First-principles data

When a Ga atom (bonded to 5 O; 3.25 Å from the defect) at interstitial H (charge -1; as H on metal; nearest metals Ga at 1.6 Å, Zn at 2.2 Å, Zn at 2.6 Å, Ga at 3.1 Å and Ga at 3.2 Å) in amorphous In-Ga-Zn oxide (In:Ga:Zn = 1:2:1) is calculated with r2SCAN meta-GGA (remark: not checked against measurements; a learned potential made the glass; usually not the lowest form at this charge; includes a lasting rearrangement of the glass; without the cell's charged background, about 0.2 eV higher per unit of positive charge; with the core hole its sign may differ), the initial-state gallium 1s core-electron binding energy minus its mean value in the film without defects is -0.28 eV and the Ga 1s binding energy shift without final-state effects, relative to the same atom in the absence of the defect is -0.36 eV. When P on C's site at the C core of the 30° Shockley partial in CSi (F$\bar{4}$3m) (Burgers vector 1/6⟨112⟩, line along ⟨110⟩, glide plane (111), core structure: glide set, with its core atoms paired along the line, one defect per 12.3 Å of line) is calculated with dielectric-dependent r²SCAN hybrid on r²SCAN geometries (remark: the same calculation in r2SCAN missed its lab check in Si), the binding energy to the dislocation in charge state +1 (positive = attractive) is 1.27 eV. When the reaction N2H4* → 2 NH2* on Mo(321) precovered with 1.2 PhEt per nm² (1.67 nm² cell, PhEt: ethylbenzene) is calculated with RPBE//rev-vdW-DF2 (remark: not checked against measurements), the reaction energy at infinite separation of the adsorbed species is -3.76 eV. We ran PBEsol on HSE06 geometries on an yttrium–tin defect pair (Y$_\text{Hf}$–Sn$_\text{Hf}$) in monoclinic HfO$_2$ (P2$_1$/c) (charge 0, spin 1/2, about C1 symmetry, nucleus: Y with 7 O at 2.15 to 2.39 Å, part of the defect, 4.5 Å from the atom with the most spin) and found that its atomic spin population (Voronoi partitioning) is 0.009 electrons. We ran rev-vdW-DF2 on the surface reaction Ti(CH$_3$)Cl$_3$* + AlI$_2$* ⟶ Ti(CH$_3$)Cl$_2$* + AlClI$_2$* on the Al-terminated Al$_3$Ti(110) slab (remark: this method missed its lab check) and found that its ΔE‡ from the separately adsorbed reactants is 0.45 eV. We ran ωB97X-D3(BJ) on the product complex of the gas-phase protolysis Ir(CH2CHCHCH2)Cp + HI → Ir(CH2CHCHCH2)I + CpH (singlet) and found that its H–C separation for the bond created by the reaction is 1.10 Å and its H-C Mayer bond order (bond formed by the reaction) is 0.95. When vacancy-mediated migration of rhenium in RuSi (Pm$\bar{3}$m) (on Si's site, paired with a vacancy of Si) is calculated with r2SCAN meta-GGA, the QTAIM charge of Re in the ground-state configuration is 0.38 e, the magnetic moment of the rhenium atom in the minimum-energy configuration is 1.39 μB, the defect relaxation volume in the ground state is 0.0 Å³, the shortest Re-Ru distance in the lowest-energy state is 2.57 Å and the shortest Re-Si distance in the lowest-energy state is 2.88 Å. When a Ga atom (with a share of the trapped electrons; neighbours O at 1.81, 1.89 and 1.91 Å; nearest metal In at 2.48 Å; 2.23 Å from the defect) at an O vacancy holding one H (charge -1; as H on metal; the missing O was bonded to 1 In and 2 Ga; nearest metals In at 1.8 Å, Ga at 2.0 Å, Ga at 2.2 Å, Ga at 3.3 Å and Ga at 3.5 Å) in amorphous In-Ga oxide (In:Ga = 1:5) is calculated with HSE06 ΔSCF on r²SCAN geometries (remark: not checked against measurements; a learned potential made the glass; metals trap two of the electrons, and in HSE06 such forms are almost never as stable as charge +1; without the cell's charged background, about 0.2 eV higher per unit of positive charge), the Ga 2p BE shift vs. mean Ga BE of the defect-free film is -0.54 eV. When gaseous Al(OH)(Me-amd) (name: (N,N'-dimethylacetamidinato)(hydroxo)aluminium) is calculated with ωB97M-V//ωB97X-D3(BJ) (remark: not checked against measurements), the adiabatic electron affinity is 0.59 eV. We ran PBEsol ΔSCF on r²SCAN+rVV10 geometries on a C atom (in C2H5; bonded to 2 H and C, and to 2 Cu of the surface) of the adsorbed product of the step ZnEt2 → ZnEt* + Et* on bare (110)-oriented copper surface (coverage 0.93 per nm²) (remark: not checked against measurements; the product may have lower forms) and found that its C 1s core-level shift vs. C bonded to 3 H and C in gaseous DEZ (adsorbate-free surface work function added) is -2.26 eV. When an O atom (bonded to 3 Ga at 1.86 to 1.89 Å) in glassy Ga$_2$O$_3$ (defect-free, quenched sample 7) is calculated with r2SCAN meta-GGA (remark: such values missed their lab check; a learned potential made the glass), the ¹⁷O quadrupolar coupling constant C_Q is 5.30 MHz and the EFG asymmetry parameter η is 0.63. We ran B3LYP-D4/C-PCM on the second intermediate species in Si–N bond rupture through attack of OH⁻ on Si(OH)$_3$-NHSiH$_3$ (a molecular model of silicon nitride) in aqueous medium (2 further explicit waters, etchant at 1 mol/L, associative path; at this point: adduct) and found that its internuclear distance of the scissile Si–N bond to the leaving group is 2.069 Å.